Computed values

The $\mathrm{Nb_{Zr}}$–$\mathrm{H_{i}}$ center in baddeleyite (zirconium dioxide) (charge +1, spin 1/2, about C1 symmetry, nucleus: Zr with 7 O at 2.05 to 2.28 Å, 3.43 Å from the atom with the most spin) was studied in hybrid DFT (HSE06), where its integrated spin magnetization in the atom's Voronoi volume equals 0.005 electrons, its integrated s spin density inside the atomic PAW sphere equals 0.001 electrons and its atomic d spin population ρ$_d$ (PAW sphere) equals 0.003 electrons. Within optB88-vdW//rev-vdW-DF2, IrF$_6$ adsorbed on silicon-terminated IrSi(011) (lattice axes b < a < c) with a precoverage of 7.6 I per nm² (1.57 nm² cell) (remark: the same calculation in rev-vdW-DF2 missed its lab check on clean surfaces; the layer rearranges into a higher form than its reference, and a lower one may exist; it may split as it lands) is found to have a ΔΔE_ads vs. clean surface (positive = weaker binding) of 2.13 eV. An O atom (bonded to 2 In, 1 Ga and 1 Zn; 2.78 Å from the defect) at an O vacancy with one H 3.7 Å away (charge -1; as H on metal; the missing O was bonded to 1 In, 1 Ga and 1 Zn; the metals nearest to the vacant site are In at 2.2 Å, In at 2.6 Å, Ga at 3.3 Å, Zn at 3.6 Å and Ga at 3.8 Å) in non-crystalline In–Ga–Zn oxide with [In]:[Ga]:[Zn] = 2:1:1 was studied in DFT (r2SCAN) (remark: not checked against measurements; a learned potential made the glass; it may ionize in a larger cell; metals trap two of the electrons, and in HSE06 such forms are almost never as stable as charge +1; includes a lasting rearrangement of the glass; without the cell's charged background, about 0.2 eV higher per unit of positive charge; with the core hole its sign may differ), where its initial-state ΔBE(O 1s) vs. the O mean in the defect-free film equals -0.17 eV and its initial-state contribution to the O 1s binding energy shift, referenced to the same atom with no defect present equals 0.11 eV. Within DFT (r2SCAN), the $\mathrm{In_{Ta}}$ defect in TaB$_2$ (tantalum diboride) (P6/mmm) (remark: not checked against measurements; the ideal crystal is unstable in this method) is found to have an In impurity formation energy, referenced to bulk In and bulk Ta of 5.45 eV.